At the r2SCAN meta-GGA level, Ca<sub>2</sub>Rh<sub>3</sub>AlSi<sub>4</sub> [P-4m2] shows an Al quadrupolar coupling magnitude of 1.75 MHz and a highest pure quadrupole resonance frequency of aluminum of 0.525 MHz.
According to r²SCAN+rVV10, Fr5AgPoO2 [P4/mmm] has an O quadrupolar coupling magnitude of 5.53 MHz and a highest pure quadrupole resonance frequency of oxygen of 1.66 MHz.